formula & system & theory & remark & result \\
\hline
ZB GaAs & gallium-site phosphorus, charge +2, atom: As with 1 P at 2.38 Å and 3 Ga at 2.53 Å, 2.4 Å from the defect & HSE06 ΔSCF on r2SCAN geometries & such values missed their lab check; one k-point can split like atoms by about 0.3 eV & As 3d core-level shift relative to the perfect crystal 1.21 eV \\
the second intermediate in the aqueous cleavage of the Si-C bond of Si(NH2)3-CH2SiH3 (a cluster model of SiCN) by HF & 3 further explicit waters, etchant at 1 mol/L, associative path; at this point: adduct & ωB97M-V/SMD//B3LYP-D4 & - & Si–C(leaving group) Wiberg bond index 0.69; IAO-derived charge of the silicon center 1.69 e; q_IAO(leaving C) -1.09 e \\